{"compound": "pristine TiN(100)", "system": "reaction [C2H6N]* + Ru(cymene)(chd) → [C2H6N]Ru(cymene)* + chd (Ru(cymene)(chd) = (1,3-cyclohexadiene)(p-cymene)ruthenium) at a full inhibitor layer of bis(dimethylamino)dimethylsilane (bound by SiMe2(NMe2)2 → SiC4H12N* + C2H6N*; 1.1 per nm²), less one molecule per cell,, 1.78 nm² cell, gas at 10 Pa", "method": "transition-state theory on optB88-vdW//r²SCAN+rVV10", "remark": "not checked against measurements; from a constrained structure, not a true saddle; its electronic state is in doubt; with estimated vibrations", "lg(k/s⁻¹) for the reaction starting from the adsorbed state, 250 °C": -24.8}